Task: estimate the r2SCAN+rVV10 result for Tl₃NdBi₂S₆ in #12.
Answer: volume 27.1 Å³/atom

Q: What does DFT-r2SCAN give for Sc₂ZnGa₃ in #156?
A: The formation energy is -0.62 eV/atom.